Simulation summary

Compound  Space group  Case  Functional  Calculated smallest direct gap [eV]
InGa2P2As  P3m1  at 6 GPa  GW (G0W0@PBE)  1.040
SnMoS4  P-6m2  -  r²SCAN  1.208